5-layer stack of WSe2 in AbA BcB AbA BaB CbC stacking, stacking written from the bottom layer up, anion sites capitalized / LDA (remark: not checked against measurements) / vdW gap d_vdW between layers 1 and 2 from the bottom (atomic plane to atomic plane): 3.079 Å / vdW gap d_vdW between layers 2 and 3 from the bottom (atomic plane to atomic plane): 3.089 Å / vdW gap d_vdW between layers 3 and 4 from the bottom (atomic plane to atomic plane): 3.071 Å / vdW gap d_vdW between layers 4 and 5 from the bottom (atomic plane to atomic plane): 3.080 Å
5-layer stack of BN in Ab Bc Cb Ac Ca stacking, stacking written from the bottom layer up, anion sites capitalized / optB86b-vdW (remark: not checked against measurements) / vdW gap d_vdW between layers 1 and 2 from the bottom (atomic plane to atomic plane): 3.259 Å / vdW gap d_vdW between layers 2 and 3 from the bottom (atomic plane to atomic plane): 3.267 Å / vdW gap d_vdW between layers 3 and 4 from the bottom (atomic plane to atomic plane): 3.248 Å / vdW gap d_vdW between layers 4 and 5 from the bottom (atomic plane to atomic plane): 3.271 Å
a 4-layer stack of WS2 in AbA BaB AbA BaB stacking, sites lettered from the bottom, anions in capitals / LDA (remark: not checked against measurements) / vdW gap d_vdW between layers 1 and 2 from the bottom (atomic plane to atomic plane): 2.950 Å / vdW gap d_vdW between layers 2 and 3 from the bottom (atomic plane to atomic plane): 2.954 Å / vdW gap d_vdW between layers 3 and 4 from the bottom (atomic plane to atomic plane): 2.950 Å
MoS₂ (5 ML, AbA BcB AbA BaB AcA stacking), stacking written from the bottom layer up, anion sites capitalized / r²SCAN+rVV10 / vdW gap d_vdW between layers 1 and 2 from the bottom (atomic plane to atomic plane): 3.099 Å / vdW gap d_vdW between layers 2 and 3 from the bottom (atomic plane to atomic plane): 3.091 Å / vdW gap d_vdW between layers 3 and 4 from the bottom (atomic plane to atomic plane): 3.111 Å / vdW gap d_vdW between layers 4 and 5 from the bottom (atomic plane to atomic plane): 3.101 Å